First-principles data

monoclinic ZrSiGe2 (#8) by DFT-PBE -> density of states within about 0.4 eV of the Fermi level 0.466 states/eV per atom
cubic NdGa3 (#221), -0.8% (001) biaxial strain by DFT-PBEsol -> density of states within about 0.4 eV of the Fermi level 1.605 states/eV per atom, energy relative to the unstrained cell 1.143 meV/atom, mean in-plane stress, positive in tension -1.289 GPa
hexagonal Ti6AlSiC4 (#187), +2% (0001) biaxial strain by DFT (LDA) (remark: doubtful: the average over energy may be far from the value at the Fermi level itself, and can even change the other way) -> density of states within about 0.4 eV of the Fermi level 0.322 states/eV per atom
trigonal TaWS2Se2 (#156), [1-100] axis strained by +2.4%, remaining dimensions unchanged by PBE+D3(BJ) (remark: doubtful: the average over energy may be far from the value at the Fermi level itself, and can even change the other way) -> density of states within about 0.4 eV of the Fermi level 0.347 states/eV per atom
orthorhombic NaYIr5Ag5 (#35) by r²SCAN+SOC -> density of states within about 0.4 eV of the Fermi level 0.582 states/eV per atom
trigonal TiPt3S6Se2 (#156), +2.4% (0001) biaxial strain by vdW-DF (remark: doubtful) -> density of states within about 0.4 eV of the Fermi level 0.234 states/eV per atom
AlB5P6 (Amm2), at 4 GPa by DFT-PBE -> density of states within about 0.4 eV of the Fermi level 0.100 states/eV per atom
monoclinic Ag2CuSn (#6), uniaxial strain ∥ [010]: +1.6% by DFT-PBE -> density of states within about 0.4 eV of the Fermi level 0.260 states/eV per atom, energy relative to the unstrained cell 0.924 meV/atom, uniaxial stress, positive in tension 0.985 GPa
Co9S8 (Fm-3m), +2% biaxial strain in the (001) plane, other dimensions held by DFT-PBEsol -> density of states within about 0.4 eV of the Fermi level 0.447 states/eV per atom, energy relative to the unstrained cell 10.71 meV/atom, mean in-plane stress, positive in tension 6.365 GPa
trigonal Cu2SSe (#156), -1% (100) biaxial strain by revPBE -> density of states within about 0.4 eV of the Fermi level 0.349 states/eV per atom
trigonal TiTaAlC (#164), P-3m1 site ordering, fraction of unlike pairs = 17% by DFT-PBE -> density of states within about 0.4 eV of the Fermi level 0.342 states/eV per atom
CuSn5O6 (P4mm) by AM05 (remark: doubtful) -> density of states within about 0.4 eV of the Fermi level 0.149 states/eV per atom
ZrTiTaN3 (P-3m1), P-3m1 order with 33% unlike pairs by DFT-PBEsol -> density of states within about 0.4 eV of the Fermi level 0.394 states/eV per atom, energy relative to the P3m1 order -0.241 meV/atom
monoclinic Al3B5As8 (#6) by DFT-PBE -> density of states within about 0.4 eV of the Fermi level 0.212 states/eV per atom
triclinic HfTi5N6 (#2), +1.2% (100) biaxial strain by DFT-r2SCAN -> density of states within about 0.4 eV of the Fermi level 0.397 states/eV per atom, energy relative to the unstrained cell 5.667 meV/atom, mean in-plane stress, positive in tension 7.255 GPa
Mg4Cu3O7 (R-3m) by DFT-PBE -> density of states within about 0.4 eV of the Fermi level 0.442 states/eV per atom
orthorhombic NbTi3Si8 (#25) by DFT (LDA) (remark: doubtful: the average over energy may be far from the value at the Fermi level itself, and can even change the other way) -> density of states within about 0.4 eV of the Fermi level 0.333 states/eV per atom
Ti5Mo2C3N4 (Imm2), -3% biaxial strain in the (100) plane by DFT-PBEsol (remark: doubtful: the average over energy may be far from the value at the Fermi level itself, and can even change the other way) -> density of states within about 0.4 eV of the Fermi level 0.378 states/eV per atom
W4Mo3N7 (P-6m2), -1.2% biaxial strain in the (11-20) plane by DFT-PBE -> density of states within about 0.4 eV of the Fermi level 0.541 states/eV per atom
trigonal VMnAlC (#156), P3m1 site ordering, fraction of unlike pairs = 17% by DFT-PBE -> density of states within about 0.4 eV of the Fermi level 0.662 states/eV per atom, spin polarisation near the Fermi level 0.80 %, largest spin moment on one atom 2.112 μB, energy relative to the P-6m2 order -9.241 meV/atom
Mo3ReS8 (Pmm2), +0.5% uniaxial strain along [100] by PBE+D3(BJ) -> density of states within about 0.4 eV of the Fermi level 0.246 states/eV per atom, energy relative to the unstrained cell 0.188 meV/atom, uniaxial stress, positive in tension 0.869 GPa
MgTi2O4 (Fd-3m), -2.4% biaxial strain in the (001) plane by GFN1-xTB (tight binding) -> density of states within about 0.4 eV of the Fermi level 0.934 states/eV per atom, energy relative to the unstrained cell 2.765 meV/atom, mean in-plane stress, positive in tension -2.389 GPa
WMoAl10 (P312) by BLYP -> density of states within about 0.4 eV of the Fermi level 0.180 states/eV per atom
orthorhombic Hf2WVO8 (#65), biaxially strained by +2% in the (100) plane, cell otherwise fixed by DFT-r2SCAN -> density of states within about 0.4 eV of the Fermi level 0.311 states/eV per atom, spin polarisation near the Fermi level 69.22 %, largest spin moment on one atom 2.012 μB, energy relative to the unstrained cell 15.22 meV/atom, mean in-plane stress, positive in tension 9.819 GPa